Calculated properties

LDA on r2SCAN+rVV10 geometries gives wurtzite AlN with Ca replacing Al at the 180° domain wall on (10-10) (zigzag inversion domain boundary (IDB*), charge state q = -1, one defect per 185 Å² of wall) (remark: not checked against measurements; uncorrected for its images' field, which can attract the wall) a binding energy to the wall (positive if they attract) of 0.164 eV and a size of its energy difference between the two domains of 0.000 eV. r2SCAN on r2SCAN+rVV10 geometries predicts that Mg in place of Zn at the 180° domain wall on (21-30) in wurtzite ZnO (an IDB* with a kink every 2½ cells, whose step moves those kinks, charge 0, one defect per 89 Å² of wall) (remark: not checked against measurements) has a binding energy to the wall (positive if they attract) of 0.017 eV and a size of its energy difference between the two domains of 0.000 eV. HSE06 on r2SCAN+rVV10 geometries predicts that Y in place of Zr paired with a vacancy of O at the 180° domain wall on (010) in polar orthorhombic (Pca21) ZrO2 (with the tetragonal pattern reversed and the polar layers in register, which is locally Pbca, charge +1, defect at (0, 0, 0) and (-0.25, -0.25, -0.25) of the non-polar parent's cell, 3-fold O site, one defect per 54 Å² of wall) (remark: not checked against measurements; uncorrected for its images' field, which can attract the wall) has a binding energy to the wall (positive if they attract) of -0.011 eV and a size of its energy difference between the two domains of 0.675 eV. PBEsol on r2SCAN+rVV10 geometries gives an O vacancy at the 180° domain wall on (010) in polar orthorhombic (Pca2₁) HfO2 (Pbca-like wall, tetragonal distortion reversed, polar layers in registry, charge state +1, defect at (0.25, 0.75, 0.25) in the nonpolar parent cell, 3-fold coordinated O site, one defect per 53 Å² of wall area) (remark: not checked against measurements; uncorrected for its images' field, which can attract the wall) a binding energy to the wall (positive if they attract) of 0.002 eV and a size of its energy difference between the two domains of 0.000 eV.